crystal, symmetry, system, functional, remark, total chlorine spin population [electrons], total oxygen spin population [electrons], total silicon spin population [electrons], total zirconium spin population [electrons]
monoclinic zirconium oxide, No. 14, "Si–Cl complex (Si_{Zr}–Cl_{O}), charge 0, spin 1/2, on the O site with 3 Zr at a mean 2.09 Å, about C1 symmetry", PBEsol on HSE06 geometries, this charge is never the stable one, 0.01, 0.31, 0.00, 0.68